1. adsorbed NbCl₅ on alpha-quartz SiO₂(0001), 9.7 geminal SiOH/nm², coverage 0.70 per nm², intact: RPBE-D3//r2SCAN+rVV10 (remark: the same calculation in r2SCAN+rVV10 missed its lab check) E_ads (negative for stable adsorption) -0.66 eV
2. AsCl₃ on hydroxylated α-Al₂O₃(0001) with 15.3 bridging OH per nm², coverage 0.73 per nm², intact: rev-vdW-DF2//r2SCAN+rVV10 (remark: not checked against measurements) E_ads (negative for stable adsorption) -0.79 eV
3. SiMe3(OEt) adsorbed on hydroxylated monoclinic HfO2(-111), with 2.3 terminal OH and 2.3 bridging OH per nm², coverage 0.76 per nm², intact: RPBE-D3//r2SCAN+rVV10 (remark: not checked against measurements) E_ads (negative for stable adsorption) -1.08 eV
4. adsorption system of Co(CO)₃(NO) on hydroxylated TiO₂(001) (anatase), 4.7 terminal OH nm^-2, coverage 0.78 per nm², intact: rev-vdW-DF2//r2SCAN+rVV10 (remark: not checked against measurements; the real surface's reconstruction is left out) E_ads (negative for stable adsorption) -0.44 eV
5. CpH(ads) on W(110): r2SCAN+rVV10//rev-vdW-DF2 (remark: the same calculation in rev-vdW-DF2 missed its lab check) adsorption energy (negative values indicate binding) -2.98 eV, formation energy relative to CH₄(g) and H₂(g) 3.78 eV
6. N₂H₄ on Ru(0001) with preadsorbed ethylbenzene (1.3 molecules/nm²), 1.59 nm² cell, PhEt: ethylbenzene: optB88-vdW//rev-vdW-DF2 (remark: the same calculation in rev-vdW-DF2 missed its lab check on clean surfaces) adsorption energy (negative values indicate binding) -1.29 eV
7. SiH2(NHtBu)2 adsorbed on Si(111), with one H on each top Si atom, coverage 0.65 per nm², intact: rev-vdW-DF2//r2SCAN+rVV10 (remark: not checked against measurements) E_ads (negative for stable adsorption) -0.46 eV
8. PhMe adsorbed on Mo(110): optB88-vdW//rev-vdW-DF2 (remark: the same calculation in rev-vdW-DF2 missed its lab check) adsorption energy (negative values indicate binding) -2.39 eV, formation energy relative to CH₄(g) and H₂(g) 4.41 eV